Simulation summary

Calculations on the point defect Sn_Se in gamma-InSe (R3m, no. 160) (Wyckoff 3a site, 3-fold coordinated by In, mean neighbour distance 2.65 Å) with DD-RSH-CAM yield a distance from the Sn atom to its nearest neighbour, In (charge 0) of 2.75 Å, a displacement of the Sn atom from the lattice site (charge 0) of 0.17 Å, a distance from the Sn atom to its nearest neighbour, In (charge -1) of 2.76 Å, a displacement of the Sn atom from the lattice site (charge -1) of 0.43 Å, a distance from the Sn atom to its nearest neighbour, In (charge -2) of 2.78 Å and a displacement of the Sn atom from the lattice site (charge -2) of 0.66 Å.